{"formula": "PbSnCGe", "sg": "R3m", "xc": "PET-MAD-S 1.6 (machine-learned potential)", "remark": "doubtful: the cell and its end members may not have kept one structure", "energy of mixing ΔE_mix (reference states: Pb₂CGe and Sn₂CGe, both in space group R3m) [meV per atom]": -22.31}